Simulation summary

compound; symmetry; system; method; remark; result
LiBa4Bi3O12; Im-3m; -2% uniaxial strain along [111]; MACE-MPA-0 (machine-learned potential); -; "strain energy 2.550 meV per atom; uniaxial stress (tension positive) -2.594 GPa"
trigonal CsPdO6Br; No. 149; +1.5% biaxial strain in the (11-20) plane; r2SCAN meta-GGA; -; "strain energy 1.940 meV per atom; mean in-plane stress σ∥ (positive = tensile) 1.480 GPa"
orthorhombic La3TiO4Cl5; No. 62; -2% biaxial strain in the (100) plane; PET-OMat-S (machine-learned potential); -; "strain energy 5.582 meV per atom; mean in-plane stress σ∥ (positive = tensile) -2.310 GPa"
rhombohedral Hf5Al2N3; No. 166; -1% uniaxial strain along [11-20]; PET-MAD-S 1.6 (machine-learned potential); -; "strain energy 1.265 meV per atom; uniaxial stress (tension positive) -2.711 GPa"
triclinic Na2Ba2UO2S4; No. 2; +4.5% biaxial strain in the (001) plane, other dimensions held; GGA-PBEsol; -; "strain energy 23.96 meV per atom; mean in-plane stress σ∥ (positive = tensile) 3.319 GPa"
tetragonal RbCuWO4; No. 82; -1.5% biaxial strain in the (001) plane; r2SCAN meta-GGA; -; "strain energy 1.936 meV per atom; mean in-plane stress σ∥ (positive = tensile) -0.953 GPa"
Ge2S3Te; -; two-dimensional crystal, +1.6% biaxial strain in its plane; r2SCAN meta-GGA; doubtful; strain energy 5.518 meV per atom
rhombohedral Cr2Co3Sn2; No. 160; -1% biaxial strain in the (0001) plane; CHGNet 0.3.0 (machine-learned potential); -; "strain energy 1.339 meV per atom; mean in-plane stress σ∥ (positive = tensile) -1.463 GPa"